DFT results

| Compound | Symmetry | Functional | Result |
|---|---|---|---|
| Ba2Mg3GaSn4 | P-4m2 | r²SCAN | NN Mg–Sn separation 2.82 angstrom; NN Ga–Sn separation 2.90 angstrom; NN Ba–Sn separation 3.77 angstrom |
| Ir2Ni5Fe5 | C2/m, No. 12 | r²SCAN | NN Fe–Fe separation 2.47 angstrom; NN Fe–Ni separation 2.47 angstrom; NN Ni–Ni separation 2.50 angstrom; NN Fe–Ir separation 2.54 angstrom |
| MnCu2TlS4 | I-42m, No. 121 | r²SCAN | NN Cu–S separation 2.29 angstrom; NN Mn–S separation 2.35 angstrom; NN Tl–S separation 2.57 angstrom |
| Ir2VAl | P4/mmm | r²SCAN | NN Ir–Al separation 2.59 angstrom; NN Ir–V separation 2.66 angstrom |
| BaCa2Mg | P4/mmm | r²SCAN | NN Ca–Mg separation 3.46 angstrom; NN Ba–Ba separation 4.00 angstrom |
| GaBa2GeP | P2_1/m, No. 11 | r²SCAN+rVV10 | NN Ga–P separation 2.29 angstrom; NN Ga–Ge separation 2.55 angstrom; NN Ba–P separation 3.07 angstrom |
| Pd2Rh5Fe | I4/mmm, No. 139 | r²SCAN | NN Fe–Rh separation 2.65 angstrom; NN Rh–Rh separation 2.65 angstrom; NN Pd–Pd separation 2.69 angstrom |
| Sc2Y2Si2C | I4/mmm, No. 139 | r²SCAN | NN Sc–C separation 2.19 angstrom; NN Y–C separation 2.49 angstrom; NN Sc–Si separation 2.96 angstrom |